Formula & Symmetry & Method & Wavenumber of the lowest-lying optical phonon at the Brillouin zone centre (negative if imaginary) [cm-1] \\
\hline
Cd$_7$Se$_5$Te$_2$ & R3m & Stillinger-Weber (force field) & 26.22 \\
Pb3Zn3SeTe5 & P2/m & PET-OMAD-S (machine-learned potential) & -88.22 \\
AgCo$_3$CuAl$_3$ & P4mm & MACE-MPA-0 (machine-learned potential) & 74.79 \\
Ni$_3$CuInBi & P$\bar{6}$m2 & GGA-PBEsol & -35.15 \\
Ru$_2$VCr$_2$N$_5$ & R3m & MACE-MPA-0 (machine-learned potential) & -102.6 \\
NaTaO$_2$ & P6$_3$/mmc & MACE-MPA-0 (machine-learned potential) & 63.89 \\
Mo2Ir3Ni3 & P-6m2 & PET-OMat-S (machine-learned potential) & 90.80 \\
Ni$_5$Au$_3$ & Cmmm & EAM (force field) & 57.83 \\